First-principles data

SnPbCaSrO6 (space group Pc)
functional: DFT-r2SCAN
ρ: 6.744 g/cc
average nearest-neighbor distance: 2.147 angstrom
lattice constant a: 5.697 angstrom
cell parameter along the b axis: 5.849 angstrom
cell parameter along the c axis: 9.916 angstrom
interaxial angle β in the conventional cell: 125.0 °

GaInZnSe3Te (space group P1)
functional: DFT-r2SCAN
ρ: 5.249 g/cc
average nearest-neighbor distance: 2.488 angstrom
lattice constant a: 5.869 angstrom
cell parameter along the b axis: 5.874 angstrom
cell parameter along the c axis: 6.905 angstrom
⟨d⟩ from the In site to its 4 NNs: 2.658 angstrom

Ga3AlRh6Fe2 (space group I4mm)
functional: DFT-r2SCAN
ρ: 9.964 g/cc
average nearest-neighbor distance: 2.583 angstrom
lattice constant a: 4.235 angstrom
cell parameter along the c axis: 17.94 angstrom
average nearest-neighbor distance around Al (CN = 8): 2.587 angstrom
average nearest-neighbor distance around Ga (CN = 8): 2.589 angstrom

MgHg4S4Se (space group R3m)
functional: DFT-r2SCAN
ρ: 6.592 g/cc
average nearest-neighbor distance: 2.542 angstrom
lattice constant a: 4.201 angstrom
cell parameter along the c axis: 51.11 angstrom
⟨d⟩ from the Mg site to its 4 NNs: 2.532 angstrom

Zn4Pd6TiHf (space group I4/mmm)
functional: DFT-r2SCAN
ρ: 10.53 g/cc
average nearest-neighbor distance: 2.661 angstrom
lattice constant a: 4.166 angstrom
cell parameter along the c axis: 20.46 angstrom
average nearest-neighbor distance around Ti (CN = 12): 2.858 angstrom
average nearest-neighbor distance around Hf (CN = 12): 2.858 angstrom

ZnCuSr2N (space group P4/mmm)
functional: DFT-PBEsol
ρ: 5.021 g/cc
average nearest-neighbor distance: 2.456 angstrom
lattice constant a: 5.323 angstrom
cell parameter along the c axis: 3.713 angstrom
⟨d⟩ from the Cu site to its 2 NNs: 1.857 angstrom

SnIn5Mg2Ni4 (space group P-42m)
functional: DFT-r2SCAN
ρ: 6.995 g/cc
average nearest-neighbor distance: 2.643 angstrom
lattice constant a: 6.145 angstrom
cell parameter along the c axis: 6.137 angstrom
average nearest-neighbor distance around Mg (CN = 4): 2.686 angstrom
average nearest-neighbor distance around Sn (CN = 4): 2.609 angstrom

PdVGeSi (space group Pmn21)
functional: DFT-r2SCAN
ρ: 7.295 g/cc
average nearest-neighbor distance: 2.498 angstrom
lattice constant a: 2.931 angstrom
cell parameter along the b axis: 5.957 angstrom
cell parameter along the c axis: 6.728 angstrom
⟨d⟩ from the V site to its 10 NNs: 2.710 angstrom

Ti4Bi2Sb5As (space group Amm2)
functional: DFT-r2SCAN
ρ: 8.229 g/cc
average nearest-neighbor distance: 2.871 angstrom
lattice constant a: 5.841 angstrom
cell parameter along the b axis: 9.479 angstrom
cell parameter along the c axis: 9.426 angstrom
average nearest-neighbor distance around Sb (CN = 5): 2.922 angstrom

SnNi2Ag (space group P4/mmm)
functional: DFT-r2SCAN
ρ: 9.918 g/cc
average nearest-neighbor distance: 2.668 angstrom
lattice constant a: 4.121 angstrom
cell parameter along the c axis: 3.391 angstrom
⟨d⟩ from the Ag site to its 12 NNs: 2.750 angstrom

NbSeS (space group Pm)
functional: r2SCAN+D3(BJ)
ρ: 5.388 g/cc
average nearest-neighbor distance: 2.508 angstrom
average nearest-neighbor distance around Se (CN = 3): 2.602 angstrom
average nearest-neighbor distance around S (CN = 3): 2.469 angstrom

V2LuLaO8 (space group I-4m2)
functional: DFT-r2SCAN
ρ: 5.375 g/cc
average nearest-neighbor distance: 1.823 angstrom
lattice constant a: 7.251 angstrom
cell parameter along the c axis: 6.389 angstrom
average nearest-neighbor distance around La (CN = 8): 2.467 angstrom
average nearest-neighbor distance around Lu (CN = 8): 2.375 angstrom

Cu2BaP2 (space group P4/nmm)
functional: DFT-PBEsol
ρ: 6.217 g/cc
average nearest-neighbor distance: 2.576 angstrom
lattice constant a: 4.232 angstrom
cell parameter along the c axis: 9.735 angstrom
first-shell ⟨d⟩ at the P site: 2.430 angstrom

InAuTe2 (space group I-42d)
functional: DFT-r2SCAN
ρ: 7.055 g/cc
average nearest-neighbor distance: 2.765 angstrom
lattice constant a: 6.440 angstrom
cell parameter along the c axis: 12.87 angstrom
⟨d⟩ from the In site to its 4 NNs: 2.835 angstrom

Pb4Te2Br3Cl (space group Cm)
functional: r2SCAN+rVV10
ρ: 6.605 g/cc
average nearest-neighbor distance: 3.047 angstrom
lattice constant a: 19.69 angstrom
cell parameter along the b axis: 4.496 angstrom
cell parameter along the c axis: 7.785 angstrom
interaxial angle β in the conventional cell: 97.58 °

cubic PbCsCl3 (space group Pm-3m)
functional: DFT-PBEsol
remark: doubtful
ρ: 4.187 g/cc
average nearest-neighbor distance: 3.040 angstrom
lattice constant a: 5.615 angstrom
⟨d⟩ from the Pb site to its 6 NNs: 2.808 angstrom
experiment: density 4.168 g/cm³ (cubic perovskite, 323 K, X-ray), a = 5.605 Å (perovskite, high-temperature form, above 47 C)